DFT results

[r2SCAN + Boltzmann transport with a constant relaxation time] tetragonal Nb4CuSi (P4/mcc, No. 124), r2SCAN-relaxed structure (remark: this method missed its lab check on Hall coefficients for a constant mean free path; the mean Hall coefficient's sign depends on the scattering that is assumed; so anisotropic that a polycrystal's value can lie far from the mean): low-field ordinary Hall constant at 295 K for a field applied along the a direction (positive if hole-like) = -2.90 ×10⁻¹⁰ m³/C, low-field ordinary Hall coefficient R_H at 295 K for B ∥ c = 0.577 ×10⁻¹⁰ m³/C, 295 K ordinary Hall coeff. (low field, avg. over directions, − for electrons, + for holes) = -1.74 ×10⁻¹⁰ m³/C
[LAK + Boltzmann transport with a constant relaxation time] orthorhombic Sc3Ni4Ge4 (Immm, No. 71), r2SCAN-optimized geometry with lattice parameters a < b < c (remark: the same calculation in r2SCAN missed its lab check on Hall coefficients for a constant mean free path): low-field ordinary Hall constant at 295 K for a field applied along the a direction (positive if hole-like) = 4.46 ×10⁻¹⁰ m³/C, ordinary R_H (B ∥ b, B → 0, 295 K) = 2.45 ×10⁻¹⁰ m³/C, low-field ordinary Hall coefficient R_H at 295 K for B ∥ c = 2.36 ×10⁻¹⁰ m³/C, 295 K ordinary Hall coeff. (low field, avg. over directions, − for electrons, + for holes) = 3.09 ×10⁻¹⁰ m³/C
[r2SCAN ΔSCF on r2SCAN+rVV10 geometries] bare RuAl(110) surface, surface Ru atom (bonded to 6 Al and 4 Ru, and to 2 Cl of the adsorbate; 0.2 Å above the adsorbate-free surface's top heavy atom) beside reacted SnCl4 (split into Cl2Sn (on Ru) and 2 × Cl (on Al and Ru)), adsorption density 1.00 nm⁻² (remark: its lab check passed, but had no case like this; its calibration, in a metal, may not carry over; other products may be lower): Ru 3d5/2 binding energy (referenced to the Fermi level, calibrated to one measured line) = 278.87 eV
[HSE06 on r2SCAN geometries] a-InZnO (In:Zn = 1:1), Zn atom (neighbours O at 1.88, 1.90, 1.94 and 2.22 Å; H at 1.85 Å; nearest metal Zn at 2.88 Å; 1.85 Å from the defect) at interstitial H (charge 0; as H on metal; nearest metals Zn at 1.8 Å, Zn at 1.8 Å, In at 3.6 Å, In at 3.6 Å and Zn at 3.6 Å) (remark: a learned potential made the glass; the isotropic part lacks core polarization; this form is never the stable one in HSE06): ⁶⁷Zn Fermi contact coupling constant = -46.0 MHz, smallest-magnitude ⁶⁷Zn A-tensor principal component = -30.6 MHz, ⁶⁷Zn hyperfine tensor eigenvalue of second-largest magnitude = -51.2 MHz, largest-magnitude principal value of the ⁶⁷Zn hyperfine tensor = -56.2 MHz